First-principles data

interstitial H in amorphous In-Si-Zn oxide (In:Si:Zn = 3:1:2), charge +1, as a hydroxyl whose O is bonded to Zn at 2.11 Å, In at 2.22 Å, In at 2.56 Å, with the next O 2.26 Å from H by r2SCAN meta-GGA (remark: a learned potential made the glass; this method's wavenumbers just missed their lab check) => harmonic O-H stretch wavenumber 3669 cm-1, O-H bond length 0.971 Å, Bader charge of H 0.56 e
interstitial H in amorphous In-Ga-Zn oxide (In:Ga:Zn = 1:2:1), charge +1, as a hydroxyl whose O is bonded to Ga at 1.93 Å, Ga at 1.94 Å, with the next O 2.19 Å from H by r2SCAN meta-GGA (remark: a learned potential made the glass; this method's wavenumbers just missed their lab check) => harmonic O-H stretch wavenumber 3657 cm-1, O-H bond length 0.970 Å, Bader charge of H 0.61 e
interstitial H in a non-crystalline In-Mg-Zn mixed oxide (In:Mg:Zn = 3:1:2 by moles of metal), q = +1, hydroxyl with O–Mg = 1.99 Å and O–In = 2.15 Å, next O at 1.84 Å from H by r2SCAN meta-GGA (remark: a learned potential made the glass; this method's wavenumbers just missed their lab check) => harmonic O-H stretch wavenumber 3292 cm-1, O-H bond length 0.986 Å, Bader charge of H 0.60 e
H interstitial in an amorphous Sn-Zn mixed oxide (Sn:Zn = 1:1 by moles of metal), q = -1, hydroxyl with O–Zn = 1.90 Å and O–Sn = 2.19 Å, next O at 1.8 Å from H by r2SCAN meta-GGA (remark: a learned potential made the glass; this method's wavenumbers just missed their lab check) => harmonic O-H stretch wavenumber 3464 cm-1, O-H bond length 0.976 Å, Bader charge of H 0.60 e
H interstitial in an amorphous In-Ti mixed oxide (In:Ti = 5:1 by moles of metal), charge state q = -1, hydroxyl with r(O–In) = 2.20, 2.31, 2.36 Å and r(H···O) = 1.98 Å to the next O by r2SCAN meta-GGA (remark: a learned potential made the glass; this method's wavenumbers just missed their lab check) => harmonic O-H stretch wavenumber 3646 cm-1, O-H bond length 0.970 Å, Bader charge of H 0.58 e